First-principles data

pyrite-type CdS$_2$ by r²SCAN+rVV10 → density 4.66 g cm⁻³, decomposition energy (negative if stable) 20 meV/atom, atomisation energy per atom 3.00 eV atom⁻¹
bismuth monoselenide (C2/m) by HSE06+D3 → density 7.62 g cm⁻³ [measured: BiSe (hexagonal, P-3m1): density = 8.4 g/cm³]
InTaSe$_2$ (P$\bar{6}$m2) by r2SCAN → density 7.89 g cm⁻³, decomposition energy (negative if stable) -13 meV/atom, atomisation energy per atom 4.60 eV atom⁻¹, D(E$_F$) 0.39 per eV per atom
YbRh3Ga2 (P6/mmm) by r2SCAN → density 10.20 g cm⁻³, decomposition energy (negative if stable) 23 meV/atom, atomisation energy per atom 4.76 eV atom⁻¹, D(E$_F$) 1.16 per eV per atom